{"formula": "amorphous oxide with a metal composition of In:Ga:Zn = 5:1:3", "case": "O atom (bonded to 2 In and 2 Zn; 2.66 Å from the defect) at an O vacancy holding one H (charge +1; as H on metal; the missing O was bonded to 2 In and 1 Zn; nearest metals In at 2.1 Å, In at 2.1 Å, Zn at 2.2 Å, In at 3.2 Å and Zn at 3.2 Å)", "xc": "r²SCAN", "remark": "such values missed their lab check; a learned potential made the glass", "oxygen-17 quadrupolar coupling C_Q [MHz]": 3.39, "η (EFG)": 0.76}
{"formula": "amorphous oxide with a metal composition of In:Ga:Zn = 1:3:6", "case": "O atom (bonded to 4 Zn; 3.03 Å from the defect) at an O vacancy holding two H (charge +2; as one H on metal and a hydroxyl; the missing O was bonded to 1 Ga and 3 Zn; nearest metals Ga at 1.7 Å, Zn at 2.0 Å, Zn at 2.1 Å, Zn at 2.4 Å and Ga at 3.3 Å)", "xc": "LAK on r2SCAN geometries", "remark": "such values missed their lab check; a learned potential made the glass; includes a lasting rearrangement of the glass", "oxygen-17 quadrupolar coupling C_Q [MHz]": -2.88}